Calculated properties

crystal  space group  functional  remark  result
RbGd$_3$O$_4$F$_2$  P-3m1  r2SCAN+rVV10  -  volume per atom 15.4 Å3/atom
PbFeBr$_4$  C2/m  r2SCAN+rVV10  -  computed direct gap E$_g$^dir 1.15 eV
POIBr2  P-1  HSE06 hybrid DFT  -  computed direct gap E$_g$^dir 3.78 eV
Na2Mn5Ge2O10  C2  r2SCAN+U  -  E$_{form}$ -1.95 eV/atom
Ba$_5$Pb$_{11}$F$_{32}$  Pm  PBE0  -  computed VBM–CBM gap 6.55 eV
TlTiSe$_2$  R3m  r2SCAN+rVV10  the magnetic order is undecided  magnetic moment 0.11 Bohr magnetons per atom
RbZnAs  P-6m2  r2SCAN meta-GGA  -  volume per atom 28.4 Å3/atom
NaLiCo3S4  P3m1  r2SCAN+rVV10  -  volume per atom 17.6 Å3/atom